gaseous SnMe(NH2)2⁻, singlet, anion of: diamido(methyl)tin
functional: ωB97X-D3(BJ)
energy of zero-point vibrations: 2.283 eV